Simulation summary

one-shot HSE06 on r2SCAN+rVV10 orbitals and geometries run on 6-cation-layer rutile (P42/mnm) SnO2(100) slab in vacuum, 2×1 cell, with 1 × (O replaced by 2 F) on each face per 30 Å² cell (remark: not checked against measurements) finished: surface energy (mean of both faces, relative to the crystal and free HF and H2O at 0 K) = 0.7 J/m², energy relative to the bulk rutile (P42/mnm) phase and free HF and H2O at 0 K = 206.3 meV per cation, energy change from the bare film (per O replaced by 2 F, taking up HF and giving off H2O, negative if favorable) = -1.311 eV, change in ionisation energy from the bare film (from the bulk band edge, mean of both faces) = 0.74 eV